Simulation summary

orthorhombic cesium dihydrogen arsenate by r2SCAN -> calculated VBM–CBM gap 4.87 eV
lithium tetrabromogallate (space group P2_1/c, no. 14) by r2SCAN+rVV10 -> formation enthalpy -1.22 eV per atom
Li3Ca4RhN4 (space group Cmmm) by r2SCAN -> ρ_calc 2.99 g/cm3, decomposition energy (negative if stable) 35 meV atom⁻¹, cohesive energy 3.87 eV per atom
Hf3Mo3GeAs2 (space group P-62m, no. 189) by r2SCAN -> formation enthalpy -0.67 eV per atom
TlP (space group P3121) by r2SCAN -> net magnetic moment μ 0.00 Bohr magnetons per atom
DyNiSb (space group F-43m) by r2SCAN -> ρ_calc 9.07 g/cm3, decomposition energy (negative if stable) -93 meV atom⁻¹
ThZn2Al2 (space group I4/mmm, no. 139) by r2SCAN -> r2SCAN square-wire resistivity ρ (w = 8 nm, T = 300 K) 50.9 micro-ohm cm
PbZnF6 (space group R-3, no. 148) by r2SCAN+rVV10 -> formation enthalpy -2.32 eV per atom
CaPtSi (space group I4_1md, no. 109) by PBEsol -> bulk resistivity at room temperature 62.5 micro-ohm cm
Li4MoO5 (space group Cc, no. 9) by HSE06 -> calculated smallest valence-to-conduction band separation at the same k-point 3.89 eV
As8O11 (space group P1, no. 1) by r2SCAN -> calculated smallest valence-to-conduction band separation at the same k-point 3.04 eV
NiAlSi (space group F-43m, no. 216) by PBEsol -> electrical resistivity due to phonon scattering at room temperature along the least resistive direction 6.53 micro-ohm cm, resistivity anisotropy ρ_max/ρ_min 1.00, electrical resistivity of a square nanowire 8 nm wide at room temperature 14.8 micro-ohm cm